Calculated properties

compound & space group & case & experimental value & functional & remark & result \\
\hline
hexagonal close-packed nickel(10$\bar{1}$1) surface & - & 9.4-Å-thick slab & Ni (Fm-3m): mean surface energy = 2.28 J/m² (crystal-vapor) & vdW-DF2 & - & surface energy 1.9 J/m² \\
Ca4AuZn & P4/mmm & - & - & PBEsol & - & DOS near E$_{F}$ (about ±0.2 eV) 0.814 states/eV per atom; isotropic shear modulus μ (Hill approximation) 15.71 GPa; Hill Young's modulus E$_{H}$ 40.01 GPa; single-crystal elastic constant C11 53.65 GPa; single-crystal elastic constant C12 21.97 GPa; single-crystal elastic constant C13 18.09 GPa \\
θ-Al$_{2}$Cu & - & $\mathrm{Mn_{Cu}}$ center, 25% Mn-doped & - & r2SCAN & - & DOS near E$_{F}$ (about ±0.4 eV) 0.395 states/eV per atom; spin polarization P close to the Fermi level -16.30 %; net μ$_{spin}$ per cell 2.688 μB; maximum site-projected spin moment 2.770 μB \\
scandium silver antimonide (ScAg$_{2}$Sb) & P4/mmm & $\mathrm{Sb_{Sc}}^{0}$ center, 32 atoms per supercell & - & HSE06 & - & DOS near E$_{F}$ (about ±0.4 eV) 0.235 states/eV per atom \\
Ni-Co-In compound Ni$_{4}$Co$_{3}$In$_{3}$ & P2/m & - & - & r2SCAN & - & calculated density 8.346 g/cm^3; ⟨d$_{NN}$⟩ 2.457 Å; unit-cell edge length a 5.039 Å; unit-cell edge length b 4.125 Å; c-axis length 7.292 Å; conventional unit-cell parameter β 97.12 deg \\
ordered MgAl$_{1.5}$Ga$_{0.5}$O$_{4}$ & R$\bar{3}$m & - & - & HSE06 & - & compression modulus 199 GPa \\
Sr-Pt-Zn-Ga compound Sr$_{2}$PtZn$_{3}$Ga$_{4}$ & P$\bar{4}$m2 & - & - & r2SCAN+SOC & - & DOS near E$_{F}$ (about ±0.4 eV) 0.413 states/eV per atom \\
cesium rubidium iridium oxide (CsRb$_{2}$IrO$_{4}$) & I$\bar{4}$m2 & $\mathrm{O_{i}}^{0}$ center, 32 atoms per supercell & - & r2SCAN & - & calculated largest gap near E$_{F}$ 0.567 eV; calculated energy gap between occupied and unoccupied states 0.567 eV \\
Fe5Si3 & P63/mcm & - & - & PBEsol+DMFT & - & maximum long-time d-shell magnetic moment in the paramagnetic phase 0.898 μB; highest instantaneous on-site magnetic moment of the d electrons 1.914 μB \\
Sc-Pd-Sn compound Sc$_{2}$Pd$_{3}$Sn$_{2}$ & R3m & (11$\bar{2}$0)-oriented surface, 11.3-Å-thick slab & - & PBEsol & - & workfunction 4.0 eV \\
MoVTe4 & P-3m1 & In substituting for V, 1 in 6 & - & rVV10 & doubtful: the moment doesn't fit the electron count, so bands are partly filled on this k-mesh & calculated energy gap between occupied and unoccupied states 0.000 eV \\
scandium silver chromium oxide (ScAgCr$_{2}$O$_{8}$) & I$\bar{4}$m2 & $\mathrm{V_{O}}^{0}$ center (2-fold site), 36 atoms per supercell & - & r2SCAN & - & mean radial shift ⟨Δr⟩ of the defect's first neighbours (negative if inward) 0.883 Å; largest displacement of a host atom 0.890 Å \\